First-principles data

formula  symmetry  system  functional  remark  result
sapphire (aluminium oxide)  -  interstitial copper (Cu_i), charge +3, spin 1, about S6 symmetry, nucleus: O with 4 Al at 1.84 to 2.01 Å, 4.6 Å from the atom with the most spin, mean of 6 alike  r2SCAN on HSE06 geometries  in a test radical the isotropic part was over 25% off the all-electron value  ¹⁷O isotropic hyperfine coupling constant -1.03 MHz; A_dip(¹⁷O) (A∥ = A_iso + 2A_dip) -0.88 MHz
alpha-quartz silicon dioxide  P3221, No. 154  substitutional technetium impurity at the silicon site (Tc_Si), charge +2, spin 1/2, about C2 symmetry, nucleus: O with 1 Si at 1.73 Å and 1 Tc at 1.75 Å, 1.75 Å from the atom with the most spin, mean of 2 alike  DD-PBE0 on HSE06 geometries  -  ¹⁷O isotropic hyperfine coupling constant -6.46 MHz; A_dip(¹⁷O) (A∥ = A_iso + 2A_dip) -15.1 MHz; oxygen-17 quadrupole coupling constant (QCC) -4.42 MHz; ∫(ρ↑ − ρ↓) dV over the atom's Voronoi cell 0.055 electrons